Calculated properties

C13H12O6 in P21 by r²SCAN+rVV10 => me* along b 10 m_0, conduction-band effective mass along a 18 m_0
CuNiS2 in I-42d by r2SCAN meta-GGA => reflectance at 450 nm 27 %, reflectance at 550 nm 63 %, reflectance at 633 nm 73 %, reflectance at 650 nm 74 %
PdRe2O8 in P-3 by r²SCAN+rVV10 => mean Pd Bader volume 13.7 Å³, mean Re Bader volume 12.0 Å³, mean O Bader volume 16.4 Å³
Sc3Pd2In in P4/mmm by r2SCAN meta-GGA => imaginary part of the interband dielectric function at 0.5 eV 30, imaginary part of the interband dielectric function at 0.75 eV 30, imaginary part of the interband dielectric function at 1 eV 17, imaginary part of the interband dielectric function at 1.25 eV 15, imaginary part of the interband dielectric function at 1.5 eV 13, imaginary part of the interband dielectric function at 2 eV 12